crystal & space group & functional & remark & heat of formation [eV atom⁻¹] & observed \\
\hline
hexagonal Mn3Ni3AsP2 & P-6, hexagonal & r2SCAN & not the ground state; doubtful: it includes the strain energy of another functional's geometry & -0.53 & - \\
hexagonal LaSi2 & P6/mmm, hexagonal & PET-OMat-S (machine-learned potential) & - & -0.65 & LaSi2 (I41/amd): formation enthalpy = -183 kJ/mol (298 K) \\
tetragonal ZrTaN2 & P4/mmm, tetragonal & SevenNet-0 (machine-learned potential) & - & -1.32 & - \\
trigonal Sn3C & P3m1, trigonal & RPBE & - & 0.56 & - \\
tetragonal LuAu2B2C & I4/mmm, tetragonal & PW91 & - & -0.07 & - \\
monoclinic RhCoCuNi & C2, monoclinic & PBEsol & doubtful: it includes the strain energy of another functional's geometry & 0.13 & - \\
monoclinic Si4GeSn3 & Cm, monoclinic & r2SCAN & - & 0.16 & - \\
tetragonal TiWNiCu & P4mm, tetragonal & RPBE & - & 0.04 & - \\
tetragonal Sn3GeSe4 & P4/mmm, tetragonal & SCAN & doubtful: it includes the strain energy of another functional's geometry & -0.29 & - \\
orthorhombic NaThCuS3 & Cmcm, orthorhombic & r2SCAN & - & -1.62 & - \\
CaTa2Pb2 & P4/nmm & LAK & doubtful: it includes the strain energy of another functional's geometry & 0.77 & - \\
cubic Mg3ZnO4 & Pm-3m, cubic & LDA & doubtful: it includes the strain energy of another functional's geometry & -2.80 & - \\